Within r²SCAN+rVV10, tetragonal In$_{2}$AlSb$_{3}$ in I$\bar{4}$m2, no. 119 is found to have an E$_{f}$ of -0.21 eV/atom.

Within HSE06 hybrid DFT, orthorhombic Mg$_{2}$TlSn$_{2}$As$_{5}$ in C222, no. 21 is found to have a theoretical bandgap energy of 0.70 eV.

Within HSE06 hybrid DFT, RbLiCa2I6 in P-1 is found to have a theoretical direct band gap of 5.09 eV.

tetragonal TlLa$_{2}$O$_{2}$ in I4/mmm, no. 139 was studied in r2SCAN meta-GGA, where its volume per atom equals 23.7 Å³ per atom.